formula; case; method; result
aqueous [CrO2F3]⁻; trigonal bipyramidal, singlet; B3LYP-D4/C-PCM with no outer waters; "shortest bond length from Cr to F 1.818 Å; longest bond length from Cr to F 1.841 Å; bond length from Cr to oxo 1.565 Å"
CrF₃(OH)(H₂O)₂⁻ (aq); octahedral quartet, three unpaired electrons; B3LYP-D4/C-PCM with no outer waters; "shortest bond length from Cr to F 1.888 Å; longest bond length from Cr to F 1.909 Å; bond length from Cr to hydroxide 1.911 Å; shortest bond length from Cr to water 2.134 Å; longest bond length from Cr to water 2.149 Å"